Simulation summary

Within r²SCAN+D3(BJ), monoclinic LiO8 (C2/m) is found to have a D(E) averaged from about 0.2 eV below to about 0.2 eV above EF of 0.310 states/eV per atom.
hexagonal Ni3Ge (P6_3/mmc) (+2.4% [1-100] uniaxial strain) was studied in GGA-PBEsol, where its mean atomic volume equals 11.1 Å3/atom.
Within MACE-MPA-0 (machine-learned potential), IrAl2 (Immm) is found to have a mean atomic volume of 14.2 Å3/atom.
Within r²SCAN, monoclinic Cd2Si2P3Sb (C2) is found to have an average nearest-neighbor distance at the 4-coordinate Sb site of 2.656 angstrom.
Within PET-OMAD-S (machine-learned potential), Na2PbSnCl6 (R3) is found to have a frequency of the lowest Γ-point optical mode (negative values denote imaginary frequencies) of 40.09 1/cm.
tetragonal InPt2Sc (I-4m2) was studied in AM05, where its enthalpy of formation equals -0.86 eV/atom.
Within r²SCAN, tetragonal Al4Zn3Ba (P4/mmm) is found to have a ρ of 4.537 g/cc, an average nearest-neighbour interatomic distance of 2.711 angstrom, a lattice parameter a of 4.368 angstrom, a c-axis length of 8.465 angstrom and an average nearest-neighbor distance at the 16-coordinate Ba site of 3.451 angstrom.
Within r²SCAN, trigonal Ta2Hf2CN3 (P3m1) (lattice parameters set to Hf2Zr2CN3 values) is found to have an average nearest-neighbour interatomic distance of 2.260 angstrom and an average nearest-neighbor distance at the 6-coordinate Ta site of 2.277 angstrom.
trigonal In2Au2MgBa (P-3m1) was studied in r²SCAN, where its D(E) averaged from about 0.2 eV below to about 0.2 eV above EF equals 0.415 states/eV per atom.
Within LDA, CO2 (Pa-3) (at 6 GPa) is found to have a calculated energy band gap of 7.17 eV.
Within PET-OMAD-S (machine-learned potential), monoclinic Cs2Te5 (C2/m) is found to have an enthalpy of formation of -0.57 eV/atom.
Within r²SCAN, monoclinic Ag2GeS3 (Cc) is found to have a hole effective mass (harmonic mean over directions) of 0.513 m_e.
orthorhombic AuCs2As (Cmcm) ((001)-plane biaxial strain: +1.5%, cell clamped out of plane) was studied in GGA-PBEsol, where its frequency of the lowest Γ-point optical mode (negative values denote imaginary frequencies) equals 31.36 1/cm.
Within GGA-PBEsol, NbRuRhPt (Pmmm) is found to have a D(E) averaged from about 0.2 eV below to about 0.2 eV above EF of 0.540 states/eV per atom, an average vF of 5.185 10⁵ m/s, a GH of 174.3 GPa, an isotropic Young's modulus in the Voigt–Reuss–Hill (VRH) scheme of 436.5 GPa, a direction-averaged Drude plasma frequency of 5.481 eV and a ρ0λ averaged over transport directions of 10.09 10⁻¹⁶ Ω m².
rhombohedral ScTlF6 (R-3) (+2.4% [0001] uniaxial strain) was studied in GLLB-SC, where its calculated energy band gap equals 7.02 eV.
Within GGA-PBEsol, trigonal ReVP2 (P-3m1) is found to have a ρ0λ averaged over transport directions of 10.74 10⁻¹⁶ Ω m², a resistivity–mean free path product in the basal plane of 11.21 10⁻¹⁶ Ω m², a product of resistivity and electron mean free path along the c direction of 9.908 10⁻¹⁶ Ω m², a ν_VRH of 0.240, a longitudinal sound velocity vl (polycrystalline) of 6.717 km/s and a S-wave velocity of the polycrystalline material of 3.929 km/s.
In the lab, ZnGeN2 (Pna21) shows a band gap of 3.3 eV (approximate value). Within evGW0@r²SCAN, chalcopyrite zinc germanium dinitride is found to have a calculated direct band gap of 3.169 eV.
Within HSE06, cubic barium hexafluorostannate (Fm-3m) (-0.8% biaxial strain parallel to (001)) is found to have a calculated direct band gap of 8.231 eV, an E(ε) − E(0) of 1.124 meV atom⁻¹ and an avg. in-plane stress (+ = tension) of -0.977 GPa.
tetragonal AlRu3Ti2 (P4/mmm) ((001)-plane biaxial strain: +3.6%, cell clamped out of plane) was studied in GGA-PBEsol, where its E(ε) − E(0) equals 56.04 meV atom⁻¹ and its avg. in-plane stress (+ = tension) equals 16.56 GPa.
As measured, unstrained CdTe (wurtzite, P63mc) has a = 4.6, c = 7.5 Å and a density of 5.9 g/cm³ (300 K). Within HSE06, wurtzite cadmium(II) telluride (+1% [0001] uniaxial strain) is found to have a lattice parameter a of 4.624 angstrom, a c-axis length of 7.674 angstrom, a ρ of 5.609 g/cc, an average nearest-neighbour interatomic distance of 2.844 angstrom, a minimum first-shell distance around Te of 2.844 angstrom and a first-shell Te bond distance (max.) of 2.857 angstrom.
Within r²SCAN+SOC, Sn5Ge4C3 (Cm) (remark: doubtful: it includes the strain energy of another functional's geometry) is found to have an enthalpy of formation of 0.52 eV/atom.
Within r²SCAN+D3(BJ), orthorhombic TiNbTa2S8 (Pmm2) is found to have a mean atomic volume of 19.6 Å3/atom.
tetragonal Sn2Co2LaB (P4/mmm) was studied in r²SCAN, where its ρ equals 7.814 g/cc, its average nearest-neighbour interatomic distance equals 2.420 angstrom, its lattice parameter a equals 4.081 angstrom, its c-axis length equals 6.445 angstrom and its average nearest-neighbor distance at the 4-coordinate Sn site equals 2.590 angstrom.
Within r²SCAN-L, 3R-niobium(IV) selenide (R3m) (-1.5% strain along the [11-20] axis, no transverse cell relaxation) is found to have a D(E) averaged from about 0.2 eV below to about 0.2 eV above EF of 0.949 states/eV per atom and an average vF of 2.249 10⁵ m/s.
trigonal Zr4SSe7 (P3m1) was studied in r²SCAN (remark: doubtful: it includes the strain energy of another functional's geometry), where its enthalpy of formation equals -1.61 eV/atom.
Within PET-OMAD-S (machine-learned potential), rhombohedral AlIn4Sb5 (R3m) is found to have a GH of 21.60 GPa, an isotropic Young's modulus in the Voigt–Reuss–Hill (VRH) scheme of 55.35 GPa, a C11 of 72.73 GPa, a C12 of 25.08 GPa, a C13 of 24.73 GPa and a C33 of 85.65 GPa.
Within GGA-PBEsol, cubic Fe2SrBaC6 (Fm-3m) is found to have a D(E) averaged from about 0.2 eV below to about 0.2 eV above EF of 0.876 states/eV per atom, a spin polarization ratio near the Fermi energy of 25.66 % and a highest spin magnetic moment among all atomic sites of 0.938 μ_B.
Within HSE06, orthorhombic Ni4Mg2AsP3 (Amm2) is found to have a calculated energy band gap of 0.00 eV.
Mg3ZnTe4 (R-3m) was studied in WC, where its enthalpy of formation equals -0.66 eV/atom.
cubic potassium metatantalate (Pm-3m) was studied in GGA-PBEsol (remark: doubtful: two programs disagree under PBEsol), where its frequency of the lowest Γ-point optical mode (negative values denote imaginary frequencies) equals 49.64 1/cm.
rhombohedral InBP2 (R3m) (+2.4% [1-100] uniaxial strain) was studied in HSE12s, where its calculated energy band gap equals 0.50 eV.
trigonal tribarium diarsenide (P-3m1) was studied in PET-OMat-S (machine-learned potential), where its enthalpy of formation equals -1.04 eV/atom.